Simulation summary

Dissolved Cd in cubic AlRh (Pm-3m, #221) (rich limits from the elemental reference phases or the onset of spontaneous vacancy formation, neglecting secondary compound phases) was studied in PBEsol on r2SCAN geometries (remark: the same calculation in r2SCAN missed its lab check; may not be converged with the cell's size; this route is in doubt), where its equilibrium E$_a$ for Rh-vacancy-assisted diffusion from the ground-state site, Rh-rich equals 9.04 eV and its equilibrium activation energy for diffusion by the Rh vacancy mechanism, relative to its most stable site (Al-rich limit) equals 3.26 eV.